HSE06 on r²SCAN geometries run on amorphous InGaZnO4 of low density (5.24 g/cm³), In atom (neighbours O at 2.05, 2.17, 2.18, 2.19, 2.29 and 2.60 Å; nearest metal Zn at 3.14 Å; 4.47 Å from the defect) at an O vacancy (charge +1; the missing O was bonded to 2 Ga and 1 Zn; nearest metals Ga at 1.8 Å, Ga at 1.8 Å, Zn at 2.2 Å, Ga at 3.2 Å and In at 3.4 Å) (remark: a learned potential made the glass; this form is never the stable one in HSE06) finished: atomic s spin population ρs in the PAW sphere = 0.003 electrons, p component of the local spin magnetization in the PAW sphere = 0.002 electrons, net spin of d character in the atom's projector augmented-wave sphere = 0.001 electrons